rev-vdW-DF2 gives trigonal ordered Ga0.5Al0.5Se0.875S0.125 [No. 156] (3 GPa) a computed band-gap energy of 0.83 eV.